Within DFT (PBEsol), hexagonal Ba$_2$Ga$_5$SnSr$_3$ (space group #187) (remark: doubtful) is found to have a N(E) within ~0.4 eV of E$_F$ of 0.353 states/eV per atom. Within DFT (PBEsol), Zn substituting for Al (10-fold site) in NiAl2 (space group I4/mmm) (1 in 20) is found to have a N(E) within ~0.4 eV of E$_F$ of 0.399 states/eV per atom. Within r2SCAN+D3(BJ)+SOC, the neutral Ta vacancy in tetragonal Ru$_4$TaTi$_3$ (space group #123) (32-atom simulation cell) is found to have a N(E) within ~0.4 eV of E$_F$ of 0.258 states/eV per atom. Within HSE06 hybrid DFT, cubic CoScZnZr (space group #216) is found to have a N(E) within ~0.4 eV of E$_F$ of 0.440 states/eV per atom. tetragonal MoNi$_2$W$_5$ (space group #115) was studied in DFT (PBEsol), where its N(E) within ~0.4 eV of E$_F$ equals 1.028 states/eV per atom, its shear modulus (VRH average) equals 132.3 GPa, its E$_{VRH}$ equals 345.3 GPa, its elastic constant C$_{11}$ equals 578.8 GPa, its elastic constant C$_{12}$ equals 149.9 GPa and its elastic constant C$_{13}$ equals 153.0 GPa. monoclinic Ni$_2$Si$_3$SnSr$_2$ (space group #8) was studied in r2SCAN meta-GGA, where its N(E) within ~0.4 eV of E$_F$ equals 0.418 states/eV per atom. Within AM05, a Pd dopant on a Mo site in β-B$_2$Mo (space group #166) (25% Pd doping) is found to have a N(E) within ~0.4 eV of E$_F$ of 0.206 states/eV per atom. Within r2SCAN meta-GGA, anti-CdI2-type OTi$_2$ is found to have a N(E) within ~0.4 eV of E$_F$ of 0.356 states/eV per atom. Within BLYP, Ti5Ir3 (space group P63/mcm) is found to have a N(E) within ~0.4 eV of E$_F$ of 1.069 states/eV per atom. Within HSE06 hybrid DFT, rhombohedral LaSe$_8$Zr$_4$ (space group #166) is found to have a N(E) within ~0.4 eV of E$_F$ of 0.332 states/eV per atom. Within DFT-LDA, a neutral native F interstitial in trigonal Cs$_2$F$_6$Tc (space group #164) (27-atom simulation cell) is found to have a N(E) within ~0.4 eV of E$_F$ of 0.797 states/eV per atom. Within DFT (PBEsol), Sc3Ir2NiSn3 (space group P-62m) (remark: doubtful) is found to have a N(E) within ~0.4 eV of E$_F$ of 0.310 states/eV per atom.